DFT results

Compound	Space group	Functional	Bulk modulus B0 [GPa]
cubic MgAu4Sn	F-43m, No. 216	HSE06 hybrid DFT	105
GeHf2C3	P3m1	DFT (PBEsol)	159
monoclinic SrH4O2BrCl	Cm, No. 8	HSEsol	10
monoclinic Cu2InScO4	C2/m, No. 12	PET-OMAD-S (machine-learned potential)	138
tetragonal MgHf3ZrZn	I4/mmm, No. 139	r2SCAN meta-GGA	89
trigonal YIn6GaN8	P3m1, No. 156	PET-OMAD-S (machine-learned potential)	129
SrRuIrGa2	I-4m2	DFT (PBEsol)	96
Ge2Sb2S2Te3	R3m	rVV10	34
triclinic Ba3SrN4Cl2	P1, No. 1	PET-OMat-S (machine-learned potential)	35
YLuPSbO8	I-4m2	SevenNet-0+D3(BJ) (machine-learned potential)	143
Zr3SiS	Cmcm	MACE-MPA-0 (machine-learned potential)	137
cubic ZrTaRu2	Fm-3m, No. 225	DFT (PBEsol)	235